Calculated properties

| formula | case | method | remark | ²⁷Al Fermi contact coupling A_iso [MHz] | axial part b of the aluminum-27 hyperfine interaction (A∥ = A_iso + 2b) [MHz] |
|---|---|---|---|---|---|
| wurtzite aluminum nitride | mercury atom occupying an aluminum lattice site, charge 0, spin 1/2, about C3v symmetry, nucleus: Al with 4 N at 1.89 to 1.90 Å, 2.78 Å from the atom with the most spin | hybrid DFT (HSE06) | the isotropic part lacks core polarization | 3.58 | 0.33 |